DFT results

ordered Hf0.5Zr0.5O2 (Pc), carbon atom occupying an oxygen lattice site, O site, 2 Hf + 2 Zr neighbours at a mean 2.19 Å, net moment 0 μB at charge +4 and 1 μB at charge +3, metastable form at charge +4 by HISS (remark: it has rearranged away from the named sites; the host also self-traps holes; such barriers missed their lab check, and real ones can be far lower) => Eb,p (classical, CC diagram, q = +3 before capture) 0.39 eV, Eb (Marcus), hole capture, q = +3 0.29 eV
tetragonal SrTiO3 (I4/mcm), Mn on Ti's site, net spin 3 μB at charge 0 and 4 μB at charge -1 by HISS (remark: the carrier changes its orbital on the way; depends on the cell's size; may include a distortion of the host itself; from an extrapolated curve; such barriers missed their lab check, and real ones can be far lower) => electron capture barrier Eb (classical, CCD, initial charge state q = 0) 0.01 eV
monoclinic Ga2O3, defect pair of a lithium atom occupying a gallium lattice site and an oxygen-site vacancy, Ga site with 4 O neighbours at a mean 1.84 Å and O site with 3 Ga neighbours at a mean 1.91 Å, magnetic moment 1 μ_B at q = +1 and 0 μ_B at q = 0 by HISS (remark: such barriers missed their lab check, and real ones can be far lower) => electron capture barrier Eb (classical, CCD, initial charge state q = +1) 0.82 eV, Marcus barrier height for electron trapping at the defect with charge +1 0.96 eV
InGaZnO4 (P2/m), defect pair of an indium-site vacancy and a hydrogen interstitial defect, ordered-cation cell, In site, coordination number 6 (O), d_avg = 2.19 Å, M = 1 μB (q = +1), M = 0 μB (q = 0) by HISS (remark: one charge is never the lowest (negative U); such barriers missed their lab check, and real ones can be far lower) => electron capture barrier Eb (classical, CCD, initial charge state q = +1) 0.02 eV, Marcus barrier height for electron trapping at the defect with charge +1 0.02 eV, Eb (Marcus), hole capture, q = 0 0.02 eV
4H-SiC, defect pair of silicon on the carbon site and a hydrogen interstitial defect, C k-site, spin moment 0 μB at q = +1, 1 μB at q = 0, not the ground-state structure at q = 0 but a metastable one by r²SCAN (remark: one charge is never the lowest (negative U); from an extrapolated curve; such barriers missed their lab check, and real ones can be far lower) => electron capture barrier Eb (classical, CCD, initial charge state q = +1) 0.06 eV
bixbyite In2O3 (Ia-3), Pd on In's site, on the In site with 6 O neighbours at a mean 2.18 Å, net spin 0 μB at charge +1 and 1 μB at charge 0 by DD-r²SCAN (remark: such barriers missed their lab check, and real ones can be far lower) => electron capture barrier Eb (classical, CCD, initial charge state q = +1) 0.02 eV, Marcus barrier height for electron trapping at the defect with charge +1 0.02 eV
diamond cubic Si (Fd-3m), defect pair of a substitutional gallium atom and a substitutional gallium atom, total magnetic moment 0 μB for q = 0 and 1 μB for q = -1 by r²SCAN (remark: from an extrapolated curve; such barriers missed their lab check, and real ones can be far lower) => electron capture barrier Eb (classical, CCD, initial charge state q = 0) 0.06 eV
tetragonal GeO2, gallium atom occupying a germanium lattice site, total magnetic moment 1 μB for q = 0 and 0 μB for q = -1 by DD-r²SCAN (remark: the carrier changes its orbital on the way; such barriers missed their lab check, and real ones can be far lower) => electron capture barrier Eb (classical, CCD, initial charge state q = 0) 1.19 eV
monoclinic HfO2, defect pair of a silicon atom occupying a hafnium lattice site and a tungsten atom occupying a hafnium lattice site, μ_tot(q = 0) = 2 μB, μ_tot(q = -1) = 1 μB, q = -1 in a metastable atomic configuration by r²SCAN (remark: from an extrapolated curve; such barriers missed their lab check, and real ones can be far lower) => electron capture barrier Eb (classical, CCD, initial charge state q = 0) 0.06 eV, Marcus barrier height for electron trapping at the defect with charge 0 0.08 eV
sapphire (Al2O3), beryllium atom occupying an aluminum lattice site, total magnetic moment 2 μB for q = +1 and 1 μB for q = 0 by r²SCAN (remark: from an extrapolated curve; such barriers missed their lab check, and real ones can be far lower) => Eb,p (classical, CC diagram, q = 0 before capture) 0.10 eV, Eb (Marcus), hole capture, q = 0 0.10 eV
beta-Si3N4 (P63/m), Ti on Si's site next to interstitial H, net spin 1 μB at charge 0 and 0 μB at charge -1, in a metastable form at charge -1 by r²SCAN (remark: a lower electronic state was found; such barriers missed their lab check, and real ones can be far lower) => electron capture barrier Eb (classical, CCD, initial charge state q = 0) 0.00 eV, Marcus barrier height for electron trapping at the defect with charge 0 0.02 eV, Eb,p (classical, CC diagram, q = -1 before capture) 1.97 eV, Eb (Marcus), hole capture, q = -1 2.34 eV
wurtzite AlN (P6_3mc), silver atom occupying an aluminum lattice site, total magnetic moment 1 μB for q = -1 and 0 μB for q = -2 by HSE (remark: the carrier changes its orbital on the way; from an extrapolated curve; such barriers missed their lab check, and real ones can be far lower) => Eb,p (classical, CC diagram, q = -2 before capture) 1.08 eV
MgO (Fm-3m), Tc on Mg's site, net spin 3 μB at charge +2 and 2 μB at charge +1 by HSE (remark: the carrier changes its orbital on the way; from an extrapolated curve; such barriers missed their lab check, and real ones can be far lower) => electron capture barrier Eb (classical, CCD, initial charge state q = +2) 1.27 eV
zincblende GaAs, sodium atom occupying a gallium lattice site, total magnetic moment 0 μB for q = 0 and 1 μB for q = -1 by HISS (remark: the spin is unsure; may be a broken-symmetry spin state; from an extrapolated curve; such barriers missed their lab check, and real ones can be far lower) => Eb,p (classical, CC diagram, q = -1 before capture) 0.00 eV, Eb (Marcus), hole capture, q = -1 0.00 eV
anatase TiO2, scandium atom occupying a titanium lattice site, total magnetic moment 1 μB for q = 0 and 0 μB for q = -1 by DD-r²SCAN (remark: the same atoms are lower as another defect; such barriers missed their lab check, and real ones can be far lower) => electron capture barrier Eb (classical, CCD, initial charge state q = 0) 0.42 eV